Crystal	Case	Functional	Remark	Result
amorphous InGaZnO4 (cooled at 270 K/ps)	Ga atom (bonded to 4 O; 3.24 Å from the defect) at interstitial H (charge -1; as a hydroxyl; nearest metals In at 2.7 Å, In at 2.8 Å, Ga at 3.2 Å, In at 3.5 Å and Zn at 3.5 Å)	LAK on r²SCAN geometries	such values missed their lab check; a learned potential made the glass; it may ionize in a larger cell; metals trap two of the electrons, and in HSE06 such forms are almost never as stable as charge +1	quadrupole coupling C_Q of ⁷¹Ga 7.9 MHz
Si(100)-(2×1):H with H–Si–Si–H dimers	Ni atom (in C10H10Ni; bonded to 8 C) of reacted NiCp2 (inserted into a surface Si-Si bond), adsorbate coverage of 0.85 per nm²	r²SCAN+rVV10	other products may be lower	shortest bond length Ni-C 1.89 Å; longest bond length Ni-C 2.14 Å; height above the adsorbate-free surface's top heavy atom 4.2 Å
second intermediate in the aqueous cleavage of the Sn-O bond of Sn(CH3)(OH)2-OSn(OH)2CH3 (a cluster model of a tin-oxo resist) by HF2⁻	3 further explicit waters, etchant at 1 mol/L, a path on which the metal first binds the new group; at this point: with the bond whole and a new group other than water on the metal	B3LYP-D4/C-PCM	-	Sn-O distance (bond to the leaving group) 1.980 Å
clean TiN(100) surface	bis(cyclopentadienyl)dihydridomolybdenum adsorbed on a full inhibitor layer of acetylacetone (enol) (bound by Hacac → C5H7O2* + ½ H2; 3.4 per nm²), surface cell area 1.78 nm²	rev-vdW-DF2//r²SCAN+rVV10	not checked against measurements	molecular adsorption energy (negative if bound) -0.50 eV